At the EAM (force field) level, AgCu2Al (space group R3m, No. 160) shows a compression modulus of 115 GPa.
According to SevenNet-l3i5 (machine-learned potential), Ti3NbO8 (space group Immm) has a compression modulus of 207 GPa.
At the LDA level, Li3Cd (space group Fm-3m, No. 225) shows a compression modulus of 28 GPa.
At the SevenNet-l3i5 (machine-learned potential) level, Ge3Si2C (space group I-4m2, No. 119) shows a compression modulus of 91 GPa.
According to MACE-MPA-0 (machine-learned potential), Y2ScAlN4 (space group R3m, No. 160) has a compression modulus of 185 GPa.
At the optB88-vdW level, ZnO (space group Fm-3m, No. 225) (keeping the NiO lattice) shows a compression modulus of 287 GPa. In the lab, unstrained ZnO (wurtzite, P63mc) shows a bulk modulus of 144 GPa (single crystal, average computed from measured stiffnesses).
According to PET-OMat-S (machine-learned potential), InLiTe (space group Pnma, No. 62) has a compression modulus of 19 GPa.
At the PBEsol level, rock-salt NbC (space group Fm-3m) shows a compression modulus of 322 GPa. As measured, it has a bulk modulus of 296 GPa.
At the GFN1-xTB (tight binding) level, Ti3SiC4 (space group P-43m) shows a compression modulus of 173 GPa.
At the PET-OMAD-S (machine-learned potential) level, InGaB2N4 (space group P3m1, No. 156) (remark: doubtful: the cell is unstable against strain in DFT) shows a compression modulus of 207 GPa.
At the PET-OMat-S (machine-learned potential) level, HgCd2Te3 (space group P3m1, No. 156) shows a compression modulus of 34 GPa.
At the SevenNet-l3i5 (machine-learned potential) level, Cr6PSb5 (space group R32, No. 155) shows a compression modulus of 69 GPa.
According to MACE-MPA-0 (machine-learned potential), GdTiO3 (space group Pm-3m, No. 221) has a compression modulus of 210 GPa.
At the SevenNet-0 (machine-learned potential) level, Mg2Zn3O5 (space group R3m, No. 160) shows a compression modulus of 123 GPa.
According to EAM (force field), AuAg7 (space group Pmm2, No. 25) has a compression modulus of 106 GPa.
At the MACE-MPA-0 (machine-learned potential) level, Hf2NbCr2N5 (space group R3m, No. 160) shows a compression modulus of 242 GPa.
According to r²SCAN+rVV10, B2 HfRu (space group Pm-3m) has a compression modulus of 216 GPa.
At the PBEsol level, Sn2SiGeO8 (space group Cmmm, No. 65) shows a compression modulus of 226 GPa.
At the MACE-MPA-0 (machine-learned potential) level, cubic perovskite KBiO3 shows a compression modulus of 77 GPa.
According to vdW-DF, RhIr3O8 (space group Cmmm) has a compression modulus of 240 GPa.
According to r2SCAN, L12 Ni3Si has a compression modulus of 237 GPa.
At the RPBE level, CaMg2Sb2 (space group P-3m1, No. 164) shows a compression modulus of 38 GPa.
At the MACE-MPA-0 (machine-learned potential) level, MoGeSi (space group P4mm, No. 99) shows a compression modulus of 191 GPa.
At the PBE level, CdSe (space group Fm-3m) shows a compression modulus of 60 GPa. Experimentally, it has a bulk modulus of 74 GPa (6-coordinate, high-pressure phase).
At the PBEsol level, Al3P2As (space group Imm2) shows a compression modulus of 82 GPa.
At the EAM (force field) level, Cu (space group Fm-3m) shows a compression modulus of 138 GPa. Experimentally, it has a bulk modulus of 140 GPa (cold-drawn).
At the LDA level, TiMoSi2 (space group Pmmm, No. 47) shows a compression modulus of 186 GPa.
At the PBE level, Ti2Nb3N5 (space group R-3m, No. 166) shows a compression modulus of 295 GPa.
At the PET-MAD-S 1.6 (machine-learned potential) level, Ta3WC4 (space group R-3m, No. 166) shows a compression modulus of 278 GPa.
According to PBE, Li2VNbO6 (space group R-3, No. 148) (keeping the Li2TaNbO6 lattice) has a compression modulus of 98 GPa.
At the PET-OMAD-S (machine-learned potential) level, YAlN2 (space group P3m1, No. 156) shows a compression modulus of 134 GPa.
At the PET-OMAD-S (machine-learned potential) level, In3Al3N5P (space group P3m1, No. 156) shows a compression modulus of 133 GPa.